Calculated properties

| Crystal | Symmetry | Theory | Mean electron mass [electron masses] |
|---|---|---|---|
| In4Bi2Se9 | P-1 | HSE06+D3(BJ) | 0.40 |